DFT results

[PBEsol on r2SCAN geometries] niobium nitride (space group P-6m2), vacancy-mediated migration of nickel, substituting for N, as a complex with a vacant N site (remark: not checked against measurements; activation energies built on it missed their lab check): in-plane migration barrier, (001) plane = 2.46 eV, upper limit on the migration energy for diffusion in all three dimensions = 5.53 eV, highest saddle-point energy for solute jumps, relative to the most stable solute–vacancy pair = 0.50 eV